First-principles data

Compound	Case	Theory	Remark	Result
CFO on Mo(110)	-	optB88-vdW//rev-vdW-DF2	the same calculation in rev-vdW-DF2 missed its lab check	formation energy (against H2O(g), CH4(g), HF(g) and H2(g)) 0.73 eV
AlH(N(CH$_{3}$)$_{3}$) adsorbate on Ir(111)	-	rev-vdW-DF2	this method missed its lab check; a bond is so stretched that an adsorbate may be little more than its pieces	formation energy (against Al(s), CH4(g), NH3(g) and H2(g)) -0.98 eV
substitutional F at the O site in amorphous InGaZnO$_{4}$	at an O site originally bonded to Ga at 1.84 Å, Ga at 1.88 Å, Zn at 2.03 Å, Fermi level at the conduction band minimum, against ½F2 and ½O2	HSE	a learned potential made the glass; not checked against measurements; one site in one model	formation energy (charge +1) -0.46 eV
CCN on Rh(111)	-	r²SCAN+rVV10//rev-vdW-DF2	the same calculation in rev-vdW-DF2 missed its lab check; the slab's lower magnetic state isn't used	formation energy (against CH4(g), NH3(g) and H2(g)) 4.10 eV
CH2CHCCH2O adsorbed on Ru(10-15)	-	rev-vdW-DF2	this method missed its lab check	formation energy (against CH4(g), H2O(g) and H2(g)) 2.65 eV
CH3NH adsorbed on N-terminated ε-TaN(10-11)	-	RPBE//rev-vdW-DF2	the same calculation in rev-vdW-DF2 missed its lab check	formation energy (against CH4(g), NH3(g) and H2(g)) -0.21 eV
Al$_{2}$O$_{3}$/Si(001) interface with a nearby oxygen vacancy	4.3 Å into the amorphous Al2O3 from interface 1, the upper (001) face of Si against Al2O3, at a site bonded to 3 Al, Fermi level at the VBM of Si, against O2 molecules	HISS	one site in one model; not checked against measurements	formation energy (charge 0) 6.95 eV
SiI2N(CH3)2 adsorbed on Si-terminated tetragonal MoSi2(112)	-	RPBE//rev-vdW-DF2	the same calculation in rev-vdW-DF2 missed its lab check	formation energy (against CH4(g), NH3(g), SiH4(g), HI(g) and H2(g)) 0.35 eV
BHCl adsorbed on Ni(111)	-	r²SCAN+rVV10//rev-vdW-DF2	the same calculation in rev-vdW-DF2 missed its lab check	formation energy (against BH3(g), HCl(g) and H2(g)) -2.62 eV
substitutional N at the O site in amorphous In$_{2}$O$_{3}$	at an O site originally bonded to In at 2.10 Å, In at 2.18 Å, In at 2.21 Å, In at 2.22 Å, Fermi level at the conduction band minimum, against ½N2 and ½O2	r²SCAN	a learned potential made the glass; not checked against measurements, and a related check on crystals missed; a single hole may be bound too weakly; one site in one model	formation energy (charge 0) 4.63 eV
CCCC on Ni-terminated delta-Ni$_{2}$Si(100) (axes b < a < c)	-	RPBE//rev-vdW-DF2	the same calculation in rev-vdW-DF2 missed its lab check	formation energy (against CH4(g) and H2(g)) 8.92 eV
substitutional C at the Si site near the interface between SiO$_{2}$ and the polar faces of 4H-SiC	3.8 Å into the 4H-SiC from interface 2, the C face, (000-1), of 4H-SiC against SiO2, at a site bonded to 4 C, Fermi level at the VBM of 4H-SiC, against graphite and Si	HISS	one site in one model; not checked against measurements	formation energy (charge 0) 4.26 eV